Simulation summary

Q: What does transition-state theory on HSE06-D3(BJ)//r2SCAN+rVV10 give for the reaction CH4(g) + H* → CH3* + H2(g) (exchange with a surface group; the two bonds swap partners) at a surface Si atom on 4H-SiC(11-20) with an adlayer of H (simulation cell of area 1.07 nm²) (remark: not checked against measurements)?
A: The log10 of the rate of crossing the barrier in s⁻¹ (from the gas at 1 Torr, per free site, 1100 °C) is -8.2, the log10 of the rate of crossing the barrier in s⁻¹ (from the gas at 1 Torr, per free site, 1350 °C) is -6.3 and the log10 of the rate of crossing the barrier in s⁻¹ (from the gas at 1 Torr, per free site, 1600 °C) is -4.8.

Q: What does ωB97M-V/SMD//B3LYP-D4 with 12 explicit outer waters give for [WO$_{2}$F$_{3}$(OH)]³⁻ in aqueous solution (octahedral coordination, spin doublet)?
A: The total intrinsic atomic orbital charge on the outer waters is -0.82 e.

Q: What does rev-vdW-DF2 give for an ordered monolayer of C6H6O (R-OH → RO* + ½ H2, R = phenyl) on bare Ru(0001) substrate (2-molecule cell, 4.54 molecules/nm²) (remark: this kind of calculation missed its lab check; such changes were mostly too negative)?
A: The change in work function on coating is -1.35 eV.

Task: estimate the r2SCAN-D4/SMD//B3LYP-D4 result for the aqueous cleavage of the Si-Si bond of SiH(OSiH3)2-SiH3 (a cluster model of silicon's native oxide) by water (helped by NH3) (3 further explicit waters, etchant at 1 mol/L, associative path) (remark: this method missed its lab check).
Answer: Gibbs energy of the reactant complex relative to the separated reactants (25 °C) 32.3 kJ/mol, Gibbs energy of the first transition state relative to the separated reactants (Si-O forms and H transfer, 25 °C) 44.5 kJ/mol, Gibbs energy of the first intermediate relative to the separated reactants (adduct, 25 °C) 25.3 kJ/mol, Gibbs energy of the second transition state relative to the separated reactants (Si-Si breaks, 25 °C) 48.7 kJ/mol, Gibbs energy of the second intermediate relative to the separated reactants (with the bond broken and a new group on the center, 25 °C) 15.0 kJ/mol and Gibbs energy of the product complex relative to the separated reactants (25 °C) -102.4 kJ/mol

Task: estimate the r2SCAN ΔSCF on r2SCAN+rVV10 geometries result for a C atom (in C4H8O; bonded to 2 H and 2 C; one of 2 alike) of reacted butanal (inserted into a surface Si-Si bond) on dimerized Si(100) (2×1) with a monolayer of Cl, one on each dimer atom (at a coverage of 0.85/nm²) (remark: not checked against measurements; other products may be lower).
Answer: core-level C 1s binding-energy shift (relative to C bonded to 2 H and 2 C in gaseous butanal, a mean over 2 such atoms) -1.27 eV, initial-state part of the C 1s shift (relative to C bonded to 2 H and 2 C in gaseous butanal, a mean over 2 such atoms) 0.18 eV and final-state (screening) part of the C 1s shift (relative to C bonded to 2 H and 2 C in gaseous butanal, a mean over 2 such atoms) -1.45 eV

Q: What does r²SCAN give for the zinc–vacancy pair moving on the scandium sublattice in C-type Sc$_{2}$O$_{3}$ (path: the lowest for long-range travel, charge -4) (remark: the pair may not be bound; a rival form or path lies close; not checked against measurements)?
A: The migration barrier at a hydrostatic volume change of -1.5% is 2.346 eV, the migration barrier at a hydrostatic volume change of +1.5% is 2.305 eV, the migration barrier at -2% biaxial strain in the (001) plane in the most favourable orientation is 2.151 eV, the migration barrier at +2% biaxial strain in the (001) plane in the most favourable orientation is 2.077 eV, the migration barrier at -1% strain under uniaxial stress along [110] in the most favourable orientation is 2.298 eV and the migration barrier at +1% strain under uniaxial stress along [110] in the most favourable orientation is 2.272 eV.

Task: estimate the r²SCAN result for C on Si's site with added H near the interface of nitrided SiO2 on the polar faces of 4H-SiC (0.7 Å into the 4H-SiC from interface 1, the Si face, (0001), of 4H-SiC against nitrided SiO2) (remark: one site in one model; not checked against measurements).
Answer: binding energy (positive if bound) relative to a free H atom (charge -1 before and after) 3.49 eV and binding energy (positive if bound) relative to a free H atom (Fermi level at the CBM of 4H-SiC) 3.49 eV

Task: estimate the optB88-vdW//rev-vdW-DF2 result for the reaction SiH3SiH2* → SiH3* + SiH2* on Ni/Si-terminated NiSi(010) (axes b < a < c) (remark: the same calculation in rev-vdW-DF2 missed its lab check; further bonds break past the saddle).
Answer: activation barrier from the adsorbed reactant 0.30 eV

Q: What does RPBE on r2SCAN geometries give for Re-for-W substitution in amorphous WSi$_{2}$ (avg. over sites) (remark: not checked against measurements; a learned potential made the glass)?
A: The substitution energy (against bulk Re and bulk W) is -0.23 eV.

Task: estimate the rev-vdW-DF2 result for CO on the Al/Rh-terminated (110) surface of RhAl at an initial Cl coverage of 4.0 atoms nm⁻² (A = 1.01 nm²).
Answer: shortest bond from adsorbate C to surface Rh 1.89 Å and C-O bond length within the adsorbate 1.15 Å

Q: What does PBEsol give for diffusion of interstitial iron in BN [F-43m] (path: the lowest for long-range travel, charge 0) (remark: a rival form or path lies close; not checked against measurements)?
A: The migration volume (positive if pressure raises the barrier) is 1.1 Å³, the slope of the migration barrier with tensile biaxial strain in the (001) plane (minimum over orientations) is -102 meV/%, the slope of the migration barrier with tensile biaxial strain in the (001) plane (maximum over orientations) is 28 meV/%, the slope of the migration barrier with tensile strain under uniaxial stress along [110] (minimum over orientations) is -212 meV/% and the slope of the migration barrier with tensile strain under uniaxial stress along [110] (maximum over orientations) is 118 meV/%.

Q: What does ωB97M-V//r2SCAN+rVV10 give for the ligand transfer F* + AlCl(CH3)2 → Cl* + AlF(CH3)2, which hands Cl to a top Mg atom (originally bonded to 5 F) on (110) facet of MgF$_{2}$ (cell area 1.58 nm²) (remark: not checked against measurements; the ligand ends on another atom)?
A: The reaction energy (from the most strongly bound state found to the separated products) is 2.20 eV.

Task: estimate the HSE06 result for a silicon–vacancy defect pair (Si$_{\mathrm{Ga}}$–V$_{\mathrm{P}}$) in zincblende GaP [F-43m] (charge +1, spin 1/2, about Cs symmetry, nucleus: P with 1 Si at 2.29 Å and 3 Ga at 2.39 Å, 2.29 Å from the atom with the most spin) (remark: this charge is never the stable one; the isotropic part lacks core polarization).
Answer: isotropic ³¹P hyperfine coupling a 50.7 MHz and axial ³¹P hyperfine coupling b (A∥ = a + 2b) 13.3 MHz

Q: What does RPBE ΔSCF on r2SCAN+rVV10 geometries give for a C atom (in a molecule with no bond to the surface; bonded to 3 H and Pt; one of 3 alike) of intact adsorbed Pt(MeCp)Me3 on bare NiAl (110) substrate (at a coverage of 1.08/nm²) (remark: not checked against measurements; the hole is probably overscreened in this small cell; a charge-transfer final state, so the main line may lie higher)?
A: The core-level C 1s binding-energy shift (relative to C bonded to 3 H and Pt in gaseous Pt(MeCp)Me3, after adding the adsorbate-free surface's work function) is -0.52 eV.

Q: What does PBE0-D3(BJ)/SMD//B3LYP-D4 give for H$_{2}$F$_{3}$⁻-mediated Si–O bond scission in the SiO$_{2}$ model cluster Si(OSiH$_{3}$)$_{2}$(OH)-OH in water (associative alternative to the lowest reaction path identified, at 1 M etchant with 3 more explicit waters) (remark: this method missed its lab check)?
A: The Gibbs energy barrier at 25 °C (largest rise from the reactants or any minimum reached first) is 57.6 kJ/mol.

Q: What does LAK on r2SCAN geometries give for a Zn atom (neighbours O at 1.90, 1.90 and 1.96 Å; nearest metal Zn at 2.95 Å; 2.38 Å from the defect) at an O vacancy (charge +2; the missing O was bonded to 2 In and 1 Zn; nearest metals In at 2.1 Å, Zn at 2.4 Å, In at 3.0 Å, Zn at 3.0 Å and In at 3.2 Å) in non-crystalline In-Zn oxide of metal composition In:Zn = 2:1 (remark: such values missed their lab check; a learned potential made the glass; includes a lasting rearrangement of the glass)?
A: The quadrupole coupling C_Q of ⁶⁷Zn is 48.3 MHz and the field-gradient asymmetry η is 0.51.

Q: What does PBE0-D3(BJ)/SMD//B3LYP-D4 with no outer waters and a literature proton hydration energy give for B(C$_{2}$H$_{3}$O$_{2}$)(OH)$_{2}$(aq) + H$_{2}$O = B(C$_{2}$H$_{3}$O$_{2}$)(OH)$_{3}$⁻ + H⁺ (ligand, in any protonation state: acetate) (remark: the same calculation in ωB97M-V/SMD missed its lab check; the method's mean absolute error on like measurements is 4.1 log units)?
A: The pKa at 25 °C is 7.1.

Q: What does r2SCAN on HSE06 geometries give for a calcium–vacancy defect pair (Ca$_{\mathrm{Ga}}$–V$_{\mathrm{N}}$) in wurtzite GaN [P6$_{3}$mc] (charge +1, spin 1/2, about Cs symmetry, nucleus: N with 4 Ga at 1.90 to 1.97 Å, 1.9 Å from the atom with the most spin, mean of 2 alike) (remark: in a test radical the isotropic part was over 25% off the all-electron value)?
A: The isotropic ¹⁴N hyperfine coupling a is 8.03 MHz and the axial ¹⁴N hyperfine coupling b (A∥ = a + 2b) is 1.81 MHz.

Q: What does RPBE give for an isolated Al adatom on Zr(0001) (remark: the same calculation in r2SCAN+rVV10 missed its lab check on metal adatoms; the program warned about an electronic state; the slab's magnetism may be an artefact)?
A: The adsorption energy from the free atom (negative if bound) is -3.107 eV.

Task: estimate the rev-vdW-DF2 result for the reaction Cu(hfac)(cod)* → Cu(cyclo[CCH2CH2CHCHCH2CH2CH])(hfac)* + H* on Al-terminated θ-CuAl2(001) precovered with 13.7 H per nm² (1.83 nm² cell, cod: 1,5-cyclooctadiene, hfac: hexafluoroacetylacetonate) (remark: this method missed its lab check on clean surfaces' barriers; the surface itself rearranges; the layer rearranges into a higher form than its reference, and a lower one may exist; an adsorbed state may be short-lived; it may split as it lands; the barrier may be too high, as the path starts above the reactants' lowest state; may include a further rebuilding of the surface; a lower path, on which other bonds change too, may exist).
Answer: activation barrier from the adsorbed reactant 2.70 eV

Q: What does r²SCAN give for In_i in amorphous LaAlO$_{3}$ (charge state +2, averaged over the lowest-energy site in each cell) (remark: a learned potential made the glass)?
A: The Bader charge of In is 1.32 e and the net spin moment is 1 μB.

Task: estimate the r2SCAN+rVV10 result for a tetragonal PbZr$_{0.5}$Ti$_{0.5}$O$_{3}$(001) thin film (space group P4mm) with palladium (001) top and bottom electrodes shorted together (17 cation planes thick, ending in PbO, ordered alloy, fcc Pd strained to fit the film, single domain, at the interface that the polarization points toward) (remark: not checked against measurements; an interface reacted).
Answer: areal density of contacts from the film's Pb to the electrode's Pd 25.2 per nm², shortest length of contacts from the film's Pb to the electrode's Pd 2.89 Å and mean length of contacts from the film's Pb to the electrode's Pd 2.89 Å

Q: What does rev-vdW-DF2 give for an ordered monolayer of the alkyne C8H6 (R-C≡CH → RCC* + ½ H2, R = phenyl) on bare Ag(111) substrate (1-molecule cell, 3.47 molecules/nm²) (remark: not checked against measurements)?
A: The reaction energy per molecule (from the uncoated surface and the gas, negative if favourable) is -0.32 eV, the reaction energy per area (from the uncoated surface and the gas, negative if favourable) is -1.1 eV/nm² and the work function of the uncoated surface is 4.76 eV.

Task: estimate the r2SCAN-D4//ωB97X-D3(BJ) result for gaseous Cr(CO)4(OH2) (name: aquatetracarbonylchromium) (remark: not checked against measurements; the double hybrid and the other functionals disagree; a ground state's spin is unsure).
Answer: adiabatic ionization energy 7.58 eV